First-principles data

Task: estimate the r²SCAN result for CuO (space group P4₂/mmc, #131) (keeping the AgO lattice).
Answer: N(E) within ~0.2 eV of EF 0.614 states/eV per atom and avg. Fermi velocity vF 2.777 10⁵ m/s

Q: What does HSE06 give for ZrNbC (space group P-62m, #189) (keeping the ZrWC lattice)?
A: The N(E) within ~0.2 eV of EF is 0.534 states/eV per atom.

Q: What does HSE06 give for ZrV3C4 (space group Pmmm)?
A: The N(E) within ~0.2 eV of EF is 0.326 states/eV per atom.

Q: What does PBEsol give for TiRuNiZn (space group Pmmm, #47)?
A: The N(E) within ~0.2 eV of EF is 0.233 states/eV per atom, the avg. Fermi velocity vF is 3.574 10⁵ m/s, the G_VRH is 79.12 GPa, the Young's modulus E in the Hill approximation is 210.0 GPa, the ħω_p (directional average) is 2.548 eV and the direction-averaged ρλ is 35.72 10⁻¹⁶ Ω m².

Task: estimate the r²SCAN result for Ag2ZnPbTe4 (space group I-42m).
Answer: N(E) within ~0.2 eV of EF 0.300 states/eV per atom

Task: estimate the PBEsol result for FePd (space group I4₁/amd, #141).
Answer: N(E) within ~0.2 eV of EF 1.024 states/eV per atom, avg. Fermi velocity vF 2.859 10⁵ m/s, spin polarization around the Fermi energy -72.99 %, G_VRH 66.36 GPa, Young's modulus E in the Hill approximation 178.6 GPa and elastic constant C11 239.5 GPa

Q: What does optB88-vdW give for WReS₃Te (space group P3m1, #156) (+2.25% [0001]/[1-100] shear strain)?
A: The N(E) within ~0.2 eV of EF is 0.403 states/eV per atom, the E(ε) − E(0) is 0.347 meV atom⁻¹ and the shear stress component is 0.247 GPa.

Task: estimate the AM05 result for Mg₂Pt₃Si (space group R-3m, #166).
Answer: N(E) within ~0.2 eV of EF 0.257 states/eV per atom

Task: estimate the HSE06 result for NiSi2 (space group Fm-3m) (+3% uniaxial strain along [110]).
Answer: N(E) within ~0.2 eV of EF 0.234 states/eV per atom, avg. Fermi velocity vF 7.436 10⁵ m/s, E(ε) − E(0) 2.713 meV atom⁻¹ and tension-positive uniaxial stress 2.747 GPa

Task: estimate the PBEsol result for In₅AsSb₄ (space group R3m, #160).
Answer: N(E) within ~0.2 eV of EF 0.050 states/eV per atom

Task: estimate the PBEsol result for SrPd₂In (space group P6₃/mmc, #194) (uniaxial strain ε = +1% along [11-20]).
Answer: N(E) within ~0.2 eV of EF 0.475 states/eV per atom, E(ε) − E(0) 0.495 meV atom⁻¹ and tension-positive uniaxial stress 0.827 GPa

Task: estimate the PBEsol result for B20 NiSi (biaxial ε∥ = -1%, (001) plane).
Answer: N(E) within ~0.2 eV of EF 0.327 states/eV per atom, E(ε) − E(0) 1.422 meV atom⁻¹ and mean biaxial stress (tension positive) -1.678 GPa

Task: estimate the LDA result for Rh₂Ru (space group Immm, #71).
Answer: N(E) within ~0.2 eV of EF 0.971 states/eV per atom and avg. Fermi velocity vF 4.766 10⁵ m/s

Task: estimate the HSE06 result for Nb₂Si (space group I4/mcm, #140).
Answer: N(E) within ~0.2 eV of EF 0.451 states/eV per atom

Task: estimate the rev-vdW-DF2 result for YRu (space group Pm-3m).
Answer: N(E) within ~0.2 eV of EF 0.875 states/eV per atom, avg. Fermi velocity vF 5.526 10⁵ m/s, G_VRH 51.01 GPa, Young's modulus E in the Hill approximation 134.1 GPa, elastic constant C11 216.2 GPa and elastic constant C12 72.53 GPa

Q: What does r²SCAN give for BaPdAgIn (space group R3m)?
A: The N(E) within ~0.2 eV of EF is 0.555 states/eV per atom, the avg. Fermi velocity vF is 5.790 10⁵ m/s, the ħω_p (directional average) is 4.900 eV, the ħω_p,ab is 5.773 eV, the Drude plasma frequency for light polarized along c is 2.320 eV and the direction-averaged ρλ is 16.13 10⁻¹⁶ Ω m².